Compound  Case  Theory  Remark  Result
a 2-atom Ti cluster on bare MgO(100)  lowest flat-lying form  r2SCAN+rVV10  -  shortest Ti-Ti distance in the cluster 2.16 angstrom; minimum distance to surface O atoms 1.99 angstrom; qB(cluster) 0.06 e; net Hirshfeld spin moment of the cluster 1.6 Bohr magnetons; adhesion energy from a single-point free-cluster reference at the supported geometry (positive if bound) 3.00 eV
WSi2(s) growth from the gas-phase reactants WO2Cl2 + 2 SiCl4 + 7 H2 with 10 HCl and 2 H2O as gaseous by-products  -  ωB97M-V with measured sublimation enthalpies and rev-vdW-DF2's formation energy of the solid  this method missed its lab check  reaction enthalpy at 298 K 4.91 eV
Br-substituted a-HfO2 (initially bare, 5.0 O nm⁻² replaced, 2 Br for each)  surface unit cell of 1.20 nm²  rev-vdW-DF2//r2SCAN+rVV10  a rebuilt layer, which a real surface needn't reach; one patch of a glass that a learned potential made  change in the vacuum level from the unmodified surface, with potentials aligned deep in the slab 0.98 eV
L12 Al3Li(111) with a flat, clean surface  (1×1) surface cell  r2SCAN + Boltzmann transport  this method missed its lab check on pure metals  diffuse scattering fraction 1 - p (0 for specular scattering) 0.688; (ρ_film − ρ0)·t/2 for a thick film with two identical surfaces 9.96 μΩ cm nm; pre-relaxation diffuseness 1 - p of electron scattering (0 if perfectly specular) 0.684; resistivity size-effect coefficient per surface, Δρ × t, thick-film limit, diffuse limit (p = 0) 14.48 μΩ cm nm
gas-phase dissociative electron attachment e⁻ + MoMeF4 → MoF4⁻ + CH3  -  PBE0-D3(BJ)//ωB97X-D3(BJ)  not checked against measurements  reaction threshold energy from thermochemistry at 0 K -0.51 eV
Si–Si scission by aqueous N(CH3)4⁺/OH⁻ in SiH(SiH3)2-SiH3 (Si cluster model)  explicit solvation by 3 extra waters, 1 molar etchant in preassociated form, associative channel  PBE0-D3(BJ)/SMD//B3LYP-D4  this method missed its lab check; the change with temperature is unreliable  log10 k (Eyring, per bond, k in s⁻¹, 80 °C, 1 M preassociated etchant) 2.5
reaction Mo(N(CH3)2)3(NH)* → Mo(N(CH3)2)3* + NH* on Mo/N-terminated β-Mo2N(001)  -  optB88-vdW//rev-vdW-DF2  the same calculation in rev-vdW-DF2 missed its lab check  energy barrier for the surface reaction from the adsorbed initial state 1.08 eV
clean (0001) surface of ruthenium  C atom (bonded to 2 H, C and Si) of intact adsorbed Si(nPr)Cl3, coverage = 0.99/nm2  PBEsol ΔSCF on r2SCAN+rVV10 geometries  not checked against measurements; at best metastable, as a reacted form is lower  core-level C 1s binding-energy shift (relative to C bonded to 2 H, C and Si in gaseous Si(nPr)Cl3, after adding the adsorbate-free surface's work function) -1.02 eV